Computed values

DFT (r2SCAN) run on triclinic BaIrO₄ (P1̄, #2) finished: shear modulus μ = 23 GPa, elastic modulus (E) = 63 GPa
DFT (r2SCAN) run on orthorhombic Zn₂Be₂Se₃S (Pmn2₁, #31) finished: smallest principal value of the conduction-band effective mass tensor = 0.29 m_0, electron effective mass in the heaviest direction = 0.82 m_0, interband spacing to the next-higher band at the electron band edge = 0.38 eV, minimum interband spacing to the next-higher band over near-edge electron states = 0.22 eV, abs(Ec↑ − Ec↓) = 0.00 eV, minimum eigenvalue of the hole effective-mass tensor = 0.28 m_0
DFT (r2SCAN) run on orthorhombic Ti₄WC₄N (Cmcm, #63) finished: K0 = 298 GPa
DFT (r2SCAN) run on Sc5GeS4 (I4/m) finished: ρ_calc = 3.85 g/cm^3, decomposition energy ΔEd (compound minus competing phases) = 5 meV per atom, cohesive energy (E_coh) = 5.49 eV/atom, N(EF) = 0.41 per eV per atom